DFT results

According to r2SCAN, a Li-on-Pd substitution (Li_Pd) in SnPdAg2 (P-6m2) (1 in 9) (remark: doubtful) has a mean density of states in a window of roughly ±0.4 eV centred on EF of 0.425 states/eV per atom. At the revTPSS level, a Sc-on-In substitution (Sc_In) in ZB InP (1 in 16) (remark: doubtful: it includes the strain energy of another functional's geometry) shows a substitution energy of -1.44 eV. At the PBEsol level, neutral antisite Sc on the Ga sublattice (Sc_Ga) (14-fold site) in Ga3CoSc (Pm-3m) (30-atom cell, from the pure elements) shows a formation energy of -0.16 eV. At the r2SCAN level, BiSb3O2S4 (Cm) shows a calculated Eg of 1.00 eV. According to vdW-DF3-opt2, IrNaS2 (P-3m1) has a minimum optical phonon frequency ω_min at the Γ point (imaginary modes negative) of 122.6 cm-1. According to r2SCAN, a Mo-on-Ta substitution (Mo_Ta) in NiV3Ta2 (R-3m) (1 in 8) (remark: doubtful: it includes the strain energy of another functional's geometry) has a substitution energy of 0.45 eV. At the HSE06 level, Al4In3As5Sb2 (Cm) shows a calculated largest energy gap near the Fermi level of 0.955 eV and a calculated gap between the highest occupied and lowest unoccupied levels of 0.955 eV. According to HSE06, a neutral S-on-Cd antisite in CdZn3S2Se2 (Pm) (32-atom cell, from the pure elements) has a formation energy of 3.83 eV. At the r2SCAN level, Ta substituting for Ti in CrTi2Ge2 (P4/mbm) (1 in 12) shows a mean density of states in a window of roughly ±0.4 eV centred on EF of 0.520 states/eV per atom. At the HSE06 level, Sn4Sc4Mg4PN11 (P1) (middle pair) (remark: doubtful: the cells may differ in a second way, such as a distortion that only some of them made, so their differences needn't come from the stated change) shows a calculated largest energy gap near the Fermi level of 2.867 eV and a calculated gap between the highest occupied and lowest unoccupied levels of 2.867 eV. At the r2SCAN level, La substituting for Y in Ba2YMoO6 (Fm-3m) (1 in 4) shows a mean density of states in a window of roughly ±0.4 eV centred on EF of 0.397 states/eV per atom. According to SevenNet-l3i5 (machine-learned potential), GaInCu6Au8 (Cmmm) (remark: doubtful: it relaxed to a cell whose proportions differ from the given one's by over 8%) has a formation energy of -0.08 eV atom⁻¹. According to PBEsol, a P-on-O substitution (P_O) (site 2 of 3) in SnHf2Pb3O9 (P3m1) (1 in 18) has a substitution energy of 5.42 eV. According to HSE06, the (010) face of Ga2In4Sr3 (C2/m) (4.9 Å film) (remark: doubtful: it includes the strain energy of another functional's geometry) has a γ_surf of 0.70 J m-2. According to HSE06+D3, Pt2SSe3 (Pm) has a mean layer spacing of 5.221 Å. According to HISS, Cd substituting for In in LaPtPdIn (R3m) (1 in 8) has a mean density of states in a window of roughly ±0.4 eV centred on EF of 0.400 states/eV per atom.